Computed values

1. cubic copper (#225), pair of substitutional Mo and P atoms on the Cu sublattice, separated by 2.43 Å, their lattice sites by 2.53 Å, 4 host atoms adjacent to both, 108-site supercell: r2SCAN meta-GGA (remark: this method missed its lab check on indium's pairs in Cu and Ag) Eb (positive if bound) 0.437 eV